Computed values

formula & system & functional & remark & segregation energy from a substitutional site in bulk Mo (negative if bound) (most stable site) [eV] \\
\hline
bcc Mo Σ11 (332)[1$\bar{1}$0] symmetric tilt grain boundary containing V & one solute atom per 0.93 nm² & RPBE & the same calculation in r2SCAN missed its lab check & 0.06 \\